First-principles data

InTi5 (P4/mmm, #123)
functional: HSE06
average DOS within approximately ±0.2 eV of the Fermi level: 0.723 states/eV per atom

Ti3Mn (Immm), at 3 GPa
functional: HSE06
average DOS within approximately ±0.2 eV of the Fermi level: 0.442 states/eV per atom
mean carrier speed at the Fermi energy: 4.311 10⁵ m/s

Y3PdAg2 (P4/mmm)
functional: PBEsol
average DOS within approximately ±0.2 eV of the Fermi level: 0.720 states/eV per atom
G_VRH: 30.73 GPa
VRH-averaged elastic modulus E: 82.06 GPa
elastic constant C11: 116.3 GPa
elastic constant C12: 69.14 GPa
elastic constant C13: 64.97 GPa

NiPd2Ti (P4/mmm, #123), at 3 GPa
functional: HSE06
average DOS within approximately ±0.2 eV of the Fermi level: 0.274 states/eV per atom
mean carrier speed at the Fermi energy: 3.207 10⁵ m/s

AsGa4NP2 (R3m, #160), at 6 GPa
functional: HSE06
average DOS within approximately ±0.2 eV of the Fermi level: 0.024 states/eV per atom

V3Al (Pm-3n), -0.75% uniaxial strain along [110]
functional: r2SCAN
average DOS within approximately ±0.2 eV of the Fermi level: 1.479 states/eV per atom
maximum site-projected spin moment: 0.000 Bohr magnetons
energy relative to the unstrained structure: 5.989 meV/atom
uniaxial stress σ (positive in tension): 0.414 GPa

Y2PdCdAl4 (Amm2)
functional: HSEsol
average DOS within approximately ±0.2 eV of the Fermi level: 0.301 states/eV per atom

TeW3 (Pm-3n, #223), in the unit cell of Nb3Te
functional: HSE06
average DOS within approximately ±0.2 eV of the Fermi level: 0.565 states/eV per atom

Ag2Br6Ru (Fm-3m, #225)
functional: OFR2
remark: not the ground state
average DOS within approximately ±0.2 eV of the Fermi level: 0.425 states/eV per atom
DOS spin polarization near E_F: -87.02 %
maximum site-projected spin moment: 1.289 Bohr magnetons

1T-MoTe2 (P-3m1)
functional: r2SCAN+rVV10
average DOS within approximately ±0.2 eV of the Fermi level: 0.374 states/eV per atom
mean carrier speed at the Fermi energy: 3.398 10⁵ m/s

Co4Cu5 (I4/mmm, #139), in the unit cell of Co4Pt5
functional: r2SCAN
average DOS within approximately ±0.2 eV of the Fermi level: 0.590 states/eV per atom
DOS spin polarization near E_F: -48.72 %
maximum site-projected spin moment: 2.079 Bohr magnetons

Sc3Si (P6_3/mmc, #194)
functional: MVS
average DOS within approximately ±0.2 eV of the Fermi level: 1.289 states/eV per atom

ZrTiPbN2 (Cmcm)
functional: PBEsol+SOC
average DOS within approximately ±0.2 eV of the Fermi level: 0.324 states/eV per atom

AsBaPt2 (I-42d, #122), [110] axis strained uniaxially by -3%
functional: HSE06
remark: doubtful
average DOS within approximately ±0.2 eV of the Fermi level: 0.205 states/eV per atom

Nb3Pb (Cmcm, #63)
functional: PBEsol
average DOS within approximately ±0.2 eV of the Fermi level: 0.841 states/eV per atom

Ag3Al5 (Pmm2)
functional: r2SCAN
average DOS within approximately ±0.2 eV of the Fermi level: 0.277 states/eV per atom